Simulation summary

| Crystal | Symmetry | Theory | Result |
|---|---|---|---|
| ZrCs₂I₄Cl₂ | No. 12 | r2SCAN+rVV10 | electrons per atom (filled shells, Cs 5p) 6.0; band centre from the valence band top (filled shells, Cs 5p) -7.22 eV; electrons per atom (filled shells, Zr 4d) 2.5; electrons per atom (filled shells, I 5p) 5.4; band centre from the valence band top (filled shells, I 5p) -1.19 eV; electrons per atom (filled shells, Cl 3p) 5.5 |
| PuPa₂O₇ | No. 166 | r2SCAN meta-GGA | electrons per atom (filled shells, Pu 5f) 4.8; band centre from the valence band top (filled shells, Pu 5f) -1.16 eV; electrons per atom (filled shells, O 2p) 4.6; band centre from the valence band top (filled shells, O 2p) -2.82 eV |
| PdIrY₂Si₄ | No. 38 | r2SCAN meta-GGA | electrons per atom (filled shells, Y 4d) 2.1; band centre from the Fermi level (filled shells, Y 4d) -2.66 eV; electrons per atom (filled shells, Ir 5d) 8.1; band centre from the Fermi level (filled shells, Ir 5d) -3.68 eV; electrons per atom (filled shells, Pd 4d) 9.2; band centre from the Fermi level (filled shells, Pd 4d) -4.59 eV |
| AlYO₃ | No. 63 | r2SCAN meta-GGA | electrons per atom (filled shells, Y 4d) 1.1; band centre from the valence band top (filled shells, Y 4d) -2.46 eV; electrons per atom (filled shells, Al 3p) 0.7; band centre from the valence band top (filled shells, Al 3p) -3.18 eV; electrons per atom (filled shells, O 2p) 5.1; band centre from the valence band top (filled shells, O 2p) -2.01 eV |
| Ru₅CoTa₆ | No. 12 | r2SCAN meta-GGA | electrons per atom (filled shells, Ta 5d) 3.9; band centre from the Fermi level (filled shells, Ta 5d) -2.98 eV; electrons per atom (filled shells, Co 3d) 7.7; band centre from the Fermi level (filled shells, Co 3d) -2.64 eV; electrons per atom (filled shells, Ru 4d) 7.3; band centre from the Fermi level (filled shells, Ru 4d) -3.11 eV |
| Ba2Ce2O5 | C2/m | r2SCAN+U | electrons per atom (filled shells, Ba 5p) 5.8; band centre from the valence band top (filled shells, Ba 5p) -13.63 eV; electrons per atom (filled shells, Ce 5d) 1.2; band centre from the valence band top (filled shells, Ce 5d) -4.45 eV; electrons per atom (filled shells, Ce 4f) 1.2; band centre from the valence band top (filled shells, Ce 4f) -0.43 eV |
| SnIn₃Rh₂Ca₂ | No. 8 | r2SCAN meta-GGA | electrons per atom (filled shells, Sn 5s) 1.4; band centre from the Fermi level (filled shells, Sn 5s) -7.65 eV; electrons per atom (filled shells, Sn 5p) 2.9; band centre from the Fermi level (filled shells, Sn 5p) -2.93 eV |
| Cu₂CaO₄ | No. 88 | r2SCAN meta-GGA | electrons per atom (filled shells, Cu 3d) 9.0; band centre from the valence band top (filled shells, Cu 3d) -2.93 eV; electrons per atom (filled shells, O 2p) 5.0; band centre from the valence band top (filled shells, O 2p) -2.54 eV |